Computed values

amine-functionalized monoclinic HfO2(001) bearing 3.8 bridging NH2 and 3.8 bridging OH groups per square nanometer, reaction O-H* + MoO2Cl2 → O-MoO2Cl* + HCl at a full inhibitor layer of aniline (bound by aniline + NH2* → C6H6N* + NH3; 3.8 per nm²), 1.06 nm² cell by r²SCAN+rVV10 (remark: not checked against measurements; other bonds change too; the slab has a lower form) => overall energy change of reaction from isolated reactants to isolated products 0.26 eV
pristine (100) surface of TiN, reaction Co(CO)3(NO) → O* + C3CoNO3* at a full inhibitor layer of aniline (bound by aniline → C6H6N* + ½ H2; 4.5 per nm²), less one molecule per cell,, 1.78 nm² cell by rev-vdW-DF2//r²SCAN+rVV10 (remark: not checked against measurements) => reaction energy from the separated reactants to the adsorbed products -1.24 eV